Ga5Ir2 [C2/c, No. 15]; r2SCAN; calculated band gap: 0.0 eV
Zn3Au4MgY2 [P-4m2, No. 115]; r2SCAN; orbital-resolved DOS at E_F for Y 4d (eV⁻¹ per Y atom): 1.01; orbital-resolved DOS at E_F for Au 5d (eV⁻¹ per Au atom): 0.075; orbital-resolved DOS at E_F for Zn 3d (eV⁻¹ per Zn atom): 0.008
Pt2MgSi [Cmcm, No. 63]; r2SCAN; density of states at the Fermi level: 0.22 per eV per atom
Nb2AuAgSe4 [P-3m1, No. 164]; r2SCAN; volume-normalized absorption cross section of a small nanosphere in water (400–700 nm): 8.7 μm²/μm³; volume-normalized absorption cross section of a small nanosphere in water (700–1350 nm): 4.2 μm²/μm³
ZnBa2SbAs [P2_1/m, No. 11]; r2SCAN+rVV10; volume: 35 Å³/atom
K3YbS3O12 [Cc, No. 9]; r2SCAN; site-projected magnetic moment of Yb: 0.93 μB
IrRuMg2P2 [Ibam, No. 72]; r2SCAN; average Bader volume of Mg: 6.0 Å³; average Bader volume of Ru: 16.9 Å³; average Bader volume of Ir: 19.9 Å³; average Bader volume of P: 22.6 Å³
C9H11ClN4 [P-1]; r2SCAN+rVV10; effective mass of electrons: 9.60 m0
Mg3Rh3Ge [R-3m]; r2SCAN; avg. Im ε_inter for λ from 800 to 2500 nm: 26
Ga3NiSr4 [Pmm2, No. 25]; r2SCAN; orbital-resolved DOS at E_F for Sr 4d (eV⁻¹ per Sr atom): 0.52; orbital-resolved DOS at E_F for Ni 3d (eV⁻¹ per Ni atom): 0.64; orbital-resolved DOS at E_F for Ga 4s (eV⁻¹ per Ga atom): 0.023; orbital-resolved DOS at E_F for Ga 4p (eV⁻¹ per Ga atom): 0.90
MnZnGeO4 [Pnma, No. 62]; r2SCAN+U; shear modulus μ: 47.7 GPa; Young's modulus E: 127 GPa; transverse contraction ratio: 0.33; theoretical density: 5.19 g/cc; bulk modulus: 125 GPa; A_U: 0.42
PdLaSb [P6_3mc, No. 186]; r2SCAN+rVV10; Re ε_r at 633 nm wavelength: 1.9; dielectric loss factor ε″ at 633 nm wavelength: 22
Cs2BiInBr6 [P21/c]; HSE06; calculated band gap: 1.5 eV
HgLiAsCl6 [C2, No. 5]; HSE06; calculated band gap: 3.4 eV
InTeS [Cmcm]; r2SCAN+rVV10; unscreened Drude plasma energy: 3.95 eV; minimum unscreened plasma energy over polarizations: 0.67 eV; lowest plasmon frequency: 15.86 eV; threshold photon energy ħω_ib for interband absorption: 0.47 eV; solar absorptance of an opaque sample: 60 %; light transmittance τ_v of a 10 nm layer: 42 %
Np3CeCs2O12 [R-3m, No. 166]; r2SCAN+U; Np–O nearest-neighbor distance: 1.98 Å; Ce–O nearest-neighbor distance: 2.24 Å; Cs–O nearest-neighbor distance: 3.44 Å